Crystal	Space group	Case	Theory	Average volume per atom [A^3/atom]
CuPt-ordered AlAs₂Ga	R3m	+1.2% equibiaxial strain in (0001)	SevenNet-0 (machine-learned potential)	24
CNTaV	R3m	-	DFT (PBEsol)	10